## GaMe3 adsorbed on amorphous SiO2 with 4.1 Si-CH3 per nm², not dissociated, surface concentration 0.69E14 cm-2
r2SCAN+rVV10 results
remark: one small patch, and a learned potential made the glass; at best metastable, as a reacted form is lower in r2SCAN+rVV10
shortest bond from adsorbate Ga to surface O: 2.44 Å
largest adsorption-induced change in Ga-C bond length: 0.017 Å